{"compound": "non-crystalline GeS2", "system": "reaction Ge-S + H2 → Ge-H + H-S of one molecule with one Ge-S bond, unreacted molecule beside one Ge–S bond (2.25 Å, chosen for a low saddle-point energy), Ge under attack 4-fold coordinated by S, leaving S 2-fold by Ge at 104° to the bond", "method": "r2SCAN+rVV10", "remark": "a learned potential made the glass; other bonds change too; the molecule is no longer intact at the start", "Bader charge of the attacked Ge [e]": 1.36, "Bader charge of the leaving S [e]": -0.70, "Bader charge of the molecule's attacking H [e]": 0.00, "Bader charge of the transferred H [e]": -0.01}
{"compound": "non-crystalline GeSe", "system": "reaction Ge-Se + H2 → Ge-H + H-Se of one molecule with one Ge-Se bond, pre-reaction complex, site: 2.4 Å Ge–Se bond selected for low product energy, Ge coordinated by 4 Se, leaving Se by 2 Ge, angle to the bond 94°", "method": "r2SCAN+rVV10", "remark": "a learned potential made the glass", "Bader charge of the attacked Ge [e]": 0.97, "Bader charge of the leaving Se [e]": -0.46, "Bader charge of the molecule's attacking H [e]": -0.03, "Bader charge of the transferred H [e]": -0.02}
{"compound": "non-crystalline GeSe2", "system": "reaction Ge-Se + H2O → Ge-OH + H-Se of one molecule with one Ge-Se bond, in the product state after cleavage of one typical Ge–Se bond (length 2.4 Å, Ge–Se–Ge angle 101°, Ge center bound to 4 Se, departing Se to 2 Ge)", "method": "r2SCAN+rVV10", "remark": "a learned potential made the glass", "Bader charge of the attacked Ge [e]": 1.36, "Bader charge of the leaving Se [e]": -0.19, "Bader charge of the molecule's O [e]": -1.27, "Bader charge of the transferred H [e]": -0.03}
{"compound": "amorphous GeO2", "system": "reaction Ge-O + HBr → Ge-Br + H-O of one molecule with one Ge-O bond, at one 1.74 Å bond picked for a low product, with the attacked Ge bonded to 4 O, and the leaving O to 2 Ge at an angle of 136° to the bond, at the transition state", "method": "r2SCAN+rVV10", "remark": "a learned potential made the glass; the attacked bond doesn't fully break", "Bader charge of the attacked Ge [e]": 2.46, "Bader charge of the leaving O [e]": -1.24, "Bader charge of the molecule's Br [e]": -0.53, "Bader charge of the transferred H [e]": 0.51}